Simulation summary

formula, space group, system, functional, result
Sr2Pd3ZnGe4, P-4m2, +1% uniaxial strain along [001], BEEF-vdW, electronic density of states near the Fermi level (within about 0.2 eV) 0.460 states/eV per atom
NbHf3C2Si2, No. 187, -, PBEsol, volume 14.8 Å³ per atom